First-principles data

Tl2Sc2TeS6 (C2/m, no. 12)
functional: r2SCAN+rVV10
nearest-neighbour bond length d(Sc–S): 2.59 Å
nearest-neighbour bond length d(Te–S): 2.64 Å
nearest-neighbour bond length d(Tl–S): 3.14 Å

Ba3Zn2In3 intermetallic (C2/m, no. 12)
functional: r²SCAN
distance between nearest zinc atoms: 2.63 Å
nearest-neighbour bond length d(Zn–In): 2.75 Å
nearest-neighbour bond length d(Ba–Zn): 3.40 Å
nearest-neighbour bond length d(Ba–In): 3.61 Å

Pd12Ag5Au intermetallic (C2/m, no. 12)
functional: r²SCAN
distance between nearest silver atoms: 2.77 Å
distance between nearest palladium atoms: 2.77 Å
nearest-neighbour bond length d(Pd–Au): 2.79 Å

silver vanadium iodide (AgVI3) (R-3, no. 148)
functional: r2SCAN+U+rVV10
nearest-neighbour bond length d(Ag–I): 2.74 Å
nearest-neighbour bond length d(V–I): 2.87 Å

Ti2Fe5SiB2 (P4/mbm, no. 127)
functional: r²SCAN
nearest-neighbour bond length d(Fe–B): 2.04 Å
nearest-neighbour bond length d(Fe–Si): 2.37 Å
nearest-neighbour bond length d(Ti–B): 2.41 Å

K2Ti8O17 (C2/m)
functional: r²SCAN
nearest-neighbour bond length d(Ti–O): 1.76 Å
nearest-neighbour bond length d(K–O): 2.67 Å

MgInGa14 intermetallic (Amm2, no. 38)
functional: r²SCAN
distance between nearest gallium atoms: 2.66 Å
nearest-neighbour bond length d(Mg–Ga): 2.86 Å
nearest-neighbour bond length d(In–Ga): 2.90 Å

palladium copper phosphide (Pd2Cu2P) (Ccc2, no. 37)
functional: r²SCAN
nearest-neighbour bond length d(Cu–P): 2.29 Å
nearest-neighbour bond length d(Pd–P): 2.36 Å

Rb3K(SeO3)2 (P-3m1, no. 164)
functional: r²SCAN
nearest-neighbour bond length d(Se–O): 1.69 Å
nearest-neighbour bond length d(K–O): 2.65 Å
nearest-neighbour bond length d(Rb–O): 2.92 Å

scandium aluminum oxide (Sc9Al3O2) (P-3m1, no. 164)
functional: r²SCAN
nearest-neighbour bond length d(Sc–O): 2.18 Å
nearest-neighbour bond length d(Sc–Al): 3.11 Å

K2Ce2US6 (C2/m)
functional: r2SCAN+rVV10
nearest-neighbour bond length d(U–S): 2.71 Å
nearest-neighbour bond length d(Ce–S): 2.84 Å
nearest-neighbour bond length d(K–S): 3.22 Å

HgGeTeO6 (P312, no. 149)
functional: r²SCAN
nearest-neighbour bond length d(Ge–O): 1.90 Å
nearest-neighbour bond length d(Te–O): 1.93 Å
nearest-neighbour bond length d(Hg–O): 2.39 Å

C24H26N4O14 (P-1, no. 2)
functional: r2SCAN+rVV10
nearest-neighbour bond length d(H–O): 0.98 Å
nearest-neighbour bond length d(C–H): 1.08 Å
nearest-neighbour bond length d(C–O): 1.22 Å
nearest-neighbour bond length d(O–N): 1.23 Å
nearest-neighbour bond length d(C–N): 1.34 Å
distance between nearest carbon atoms: 1.38 Å

Cs2GeS3 (C2/m, no. 12)
functional: r2SCAN+rVV10
nearest-neighbour bond length d(Ge–S): 2.16 Å
nearest-neighbour bond length d(Cs–S): 3.41 Å

cesium strontium lanthanum bromide (CsSrLaBr6) (P-31c, no. 163)
functional: r2SCAN+rVV10
nearest-neighbour bond length d(La–Br): 2.95 Å
nearest-neighbour bond length d(Sr–Br): 3.04 Å
nearest-neighbour bond length d(Cs–Br): 3.57 Å

Ni8Zn36Ga5 (P-43m)
functional: r²SCAN
distance between nearest zinc atoms: 2.42 Å
nearest-neighbour bond length d(Ni–Zn): 2.48 Å
nearest-neighbour bond length d(Ni–Ga): 2.52 Å

copper chromium zirconium selenide (CuCrZrSe4) (Imma, no. 74)
functional: r²SCAN
nearest-neighbour bond length d(Cu–Se): 2.40 Å
nearest-neighbour bond length d(Cr–Se): 2.58 Å
nearest-neighbour bond length d(Zr–Se): 2.68 Å

rubidium manganese zirconium sulfide (RbMnZrS3) (Cmcm, no. 63)
functional: r²SCAN
nearest-neighbour bond length d(Mn–S): 2.33 Å
nearest-neighbour bond length d(Zr–S): 2.63 Å
nearest-neighbour bond length d(Rb–S): 3.33 Å

Ba2PtAu3In4 (P-4m2)
functional: r²SCAN
nearest-neighbour bond length d(Au–In): 2.74 Å
nearest-neighbour bond length d(Pt–In): 2.74 Å
nearest-neighbour bond length d(Ba–Pt): 3.58 Å

barium nickel hafnium sulfide (BaNiHfS3) (P2_1/m, no. 11)
functional: r²SCAN
nearest-neighbour bond length d(Ni–S): 2.23 Å
nearest-neighbour bond length d(Hf–S): 2.45 Å
nearest-neighbour bond length d(Ba–S): 3.11 Å

Ca2MgBiN (P4/mmm)
functional: r²SCAN
nearest-neighbour bond length d(Mg–N): 2.18 Å
nearest-neighbour bond length d(Ca–N): 2.47 Å
nearest-neighbour bond length d(Ca–Bi): 3.29 Å

Y2MgAl2 intermetallic (P4/mbm, no. 127)
functional: r²SCAN
distance between nearest aluminum atoms: 2.64 Å
nearest-neighbour bond length d(Mg–Al): 2.93 Å
nearest-neighbour bond length d(Y–Al): 3.09 Å

Au6Ga2Al intermetallic (C2/m, no. 12)
functional: r²SCAN
nearest-neighbour bond length d(Au–Ga): 2.61 Å
nearest-neighbour bond length d(Au–Al): 2.70 Å

Cu2AuSbSe4 (I-42m)
functional: r²SCAN
nearest-neighbour bond length d(Cu–Se): 2.41 Å
nearest-neighbour bond length d(Au–Se): 2.59 Å
nearest-neighbour bond length d(Sb–Se): 2.60 Å

CH6N2O3 (Pbcn, no. 60)
functional: r2SCAN+rVV10
nearest-neighbour bond length d(H–N): 1.01 Å
nearest-neighbour bond length d(H–O): 1.01 Å
nearest-neighbour bond length d(C–O): 1.27 Å

potassium holmium uranium sulfide (K3Ho3US8) (R-3m, no. 166)
functional: r2SCAN+rVV10
nearest-neighbour bond length d(U–S): 2.72 Å
nearest-neighbour bond length d(Ho–S): 2.73 Å
nearest-neighbour bond length d(K–S): 3.18 Å

hafnium zirconium tin carbide (HfZrSnC) (P-3m1, no. 164)
functional: r²SCAN
nearest-neighbour bond length d(Hf–C): 2.29 Å
nearest-neighbour bond length d(Zr–C): 2.31 Å
nearest-neighbour bond length d(Hf–Sn): 3.07 Å

Ce3Si6N11 (P4bm, no. 100)
functional: r²SCAN
nearest-neighbour bond length d(Si–N): 1.69 Å
nearest-neighbour bond length d(Ce–N): 2.48 Å

Y2CoAl intermetallic (P4/mmm, no. 123)
functional: r²SCAN
nearest-neighbour bond length d(Y–Co): 2.96 Å
nearest-neighbour bond length d(Y–Al): 3.13 Å

V3O2Te4 (C2/m, no. 12)
functional: r2SCAN+rVV10
nearest-neighbour bond length d(V–O): 1.85 Å
nearest-neighbour bond length d(V–Te): 2.74 Å

Au2GeBi (Pmmn, no. 59)
functional: r²SCAN
nearest-neighbour bond length d(Au–Ge): 2.67 Å
nearest-neighbour bond length d(Au–Bi): 3.00 Å

Li4IrAgSn2 intermetallic (P-4m2, no. 115)
functional: r²SCAN
nearest-neighbour bond length d(Ir–Sn): 2.69 Å
nearest-neighbour bond length d(Li–Sn): 2.69 Å
distance between nearest lithium atoms: 2.74 Å
nearest-neighbour bond length d(Li–Ag): 2.80 Å